DFT results

crystal, symmetry, case, method, remark, average electron effective mass [m_e]
HfSi3O8, #5, -, PBE, -, 0.74
MoSeTe, #186, -, rev-vdW-DF2, -, 0.54
Ga2GeSiO7, #8, -, PBEsol, -, 0.32
Mo4Se7Te, Pm, +4.5% biaxial strain in the (001) plane, LDA, doubtful: the gap is so narrow that the bands may be inverted, 0.66
ordered In0.2Ga0.8N, #160, -, LAK, -, 0.15
Ga5AlPAs5, #156, -, PBE, -, 0.05
W2MoSe6, -, sheet, PBEsol, doubtful, 0.47
CdZn3SSe3, #160, under uniaxial strain of +2% in the [1-100] direction, revTPSS, -, 0.11